{"formula": "silicon-I", "case": "substitutional B dopant complexed with Co at an interstitial site, charge 0, spin 1, about C3v symmetry, nucleus: Si with 4 Si at 2.35 to 2.37 Å, 4.4 Å from the atom with the most spin, mean of 6 alike", "xc": "DD-PBE0 on HSE06 geometries", "remark": "the isotropic part lacks core polarization", "isotropic ²⁹Si hyperfine parameter A_iso [MHz]": -4.49, "²⁹Si dipolar hyperfine coupling T (A∥ = a_iso + 2T) [MHz]": -0.70}
{"formula": "4H-silicon carbide", "case": "F substitutional on C complexed with F at an interstitial site, 4H polytype, charge +1, spin 1/2, on the quasi-cubic site of C, about C1 symmetry, nucleus: Si with 4 C at 1.89 to 1.91 Å, 3.26 Å from the atom with the most spin", "xc": "PBEsol on HSE06 geometries", "remark": "probably depends on the cell's size; the isotropic part lacks core polarization", "isotropic ²⁹Si hyperfine parameter A_iso [MHz]": -120, "²⁹Si dipolar hyperfine coupling T (A∥ = a_iso + 2T) [MHz]": -0.55}